| compound | symmetry | case | method | remark | work function φ [eV] |
|---|---|---|---|---|---|
| cobalt germanide (CoGe) | Pnma | (100) surface plane, 10.7 Å film | BEEF-vdW | doubtful | 4.9 |
| chromium vanadium molybdenum nitride (CrV₂MoN₄) | P3m1 | (112̄0) surface plane, 4.1 Å film | r²SCAN | - | 4.1 |
| Y₄C₂Te | - | (112̄0)-oriented film, about 7 Å thick (on the ordered crystal's own axes), with Se for the outermost Te | HSE12s+SOC | doubtful | 2.7 |
| yttrium ruthenium oxide (YRuO₄) | P2₁/c | (001) surface plane, 10.8 Å film | optB88-vdW | - | 4.6 |
| Zr3TiS8 | - | As substituting for S (next to 1 Ti and 2 Zr) in a sheet, 1 in 24 | PBEsol | - | 6.2 |
| WRh₄Pt₄ intermetallic | I4/mmm | (100) surface plane, 8.2 Å film | LDA | - | 5.2 |
| BaMg₃Ga₂ intermetallic | C2/m | (100) surface plane, 7.7 Å film | HSE06 | - | 3.1 |
| FeGa₂Al₆ intermetallic | P6̄2m | (101̄0) surface plane, 12.1 Å film | WC | - | 4.3 |
| Hf3Zn2In | - | (101) film, about 12 Å thick ({301} on the underlying tetragonal axes), with Al for the outermost Zn | HSEsol | - | 4.0 |
| In₂Si₂P₃Br₃ | - | substitutional cadmium impurity at the indium site in a sheet, 25% Cd | r²SCAN | doubtful | 6.0 |
| magnesium zirconium antimonide (MgZrSb₂) | P3̄m1 | (101̄0) surface plane, 14.1 Å film | MS-B86bl | - | 4.6 |
| ZrTa2Si2 | P4/mbm | (100) surface, 10.3 Å film | r²SCAN | - | 4.3 |